DFT results

Task: estimate the r2SCAN meta-GGA result for RhZr2H2 (I4/mmm, tetragonal).
Answer: E_f -0.7 eV per atom

Task: estimate the r²SCAN+rVV10 result for Al2RaPo2Te2 (Cccm, orthorhombic).
Answer: E_f -0.9 eV per atom

Q: What does r²SCAN+U+rVV10 give for MoHCl2 (Cmcm, orthorhombic)?
A: The E_f is -0.7 eV per atom.

Task: estimate the r²SCAN+D4 result for As2S3IBr2 (P1, triclinic).
Answer: E_f -0.1 eV per atom

Q: What does r2SCAN meta-GGA give for ZnFe3Mn4C2 (I4/mmm, tetragonal)?
A: The E_f is 0.0 eV per atom.

Task: estimate the r²SCAN+rVV10 result for AuTlS2 (P2/c, monoclinic).
Answer: E_f -0.2 eV per atom

Q: What does r²SCAN+U+rVV10 give for Fe2Tl3Br2Cl7 (Cm, monoclinic)?
A: The E_f is -1.1 eV per atom.

Q: What does r2SCAN meta-GGA give for Rh4LaLiB4 (F222, orthorhombic)?
A: The E_f is -0.6 eV per atom.

Task: estimate the r²SCAN+rVV10 result for Pb2Pt (I4/mcm, tetragonal).
Answer: E_f -0.2 eV per atom

Task: estimate the r2SCAN meta-GGA result for ZrPtAl (Pnma).
Answer: E_f -1.1 eV per atom

Task: estimate the DFT (PBE) result for TaInF6 (Fm-3m, cubic).
Answer: E_f -2.9 eV per atom

Q: What does DFT (PBE) give for LaFe2Rh2 (I4/mmm)?
A: The E_f is -0.2 eV per atom.

Q: What does r²SCAN+U give for VZnCs2F6 (Fm-3m, cubic)?
A: The E_f is -2.9 eV per atom.

Q: What does r2SCAN meta-GGA give for BaLi4P2 (R-3m, rhombohedral)?
A: The E_f is -0.9 eV per atom.

Task: estimate the r²SCAN+U result for VMnLiCl6 (Pnn2, orthorhombic).
Answer: E_f -1.6 eV per atom

Task: estimate the r²SCAN+rVV10 result for Mn2KAsTe (I4mm, tetragonal).
Answer: E_f -0.7 eV per atom